Computed values

We ran DFT-r2SCAN on a-SiO2 (low density) containing one interstitial Co atom (charge state +2, averaged over the lowest-energy site in each cell) (remark: this method missed its lab check; the glass is a bond-switching model) and found that its NN distance around Co is 2.01 Å.